First-principles data

| Compound | Space group | Case | Theory | Result |
|---|---|---|---|---|
| TiMoAl<sub>6</sub> | P4/mmm | neutral interstitial N, 32-atom cell, from the pure elements | DFT (r2SCAN) | E<sub>f</sub> -0.22 eV |
| CaAu<sub>3</sub>Zn<sub>3</sub> | - | (0001)-oriented film, about 10 Å thick (on the ordered crystal's own axes), with Ba for the outermost Ca | DFT-PBEsol | E<sub>vac</sub> − E<sub>F</sub> 2.52 eV |
| CaMnF6 | Fm-3m | (001) surface, 12.1 Å film | hybrid DFT (HSE06) | magnetization M 0.38 Bohr magnetons per atom |
| Sc<sub>2</sub>ZrCo<sub>3</sub> | P-3m1 | neutral Sc-site vacancy (site 1 of 3), 36-atom cell | PBEsol+DMFT | largest lasting magnetic moment of any d shell in the paramagnetic regime 0.362 μB; largest instantaneous d-shell magnetic moment 1.468 μB |